First-principles data

| compound | functional | remark | ΔE for moving the solute from its most stable bulk Cu site to the segregation site (negative = downhill) [eV] |
|---|---|---|---|
| S diffusion along the Σ13 (431)[-111] symmetric tilt grain boundary in fcc Cu | RPBE | the same calculation in r2SCAN missed its lab check | -0.93 |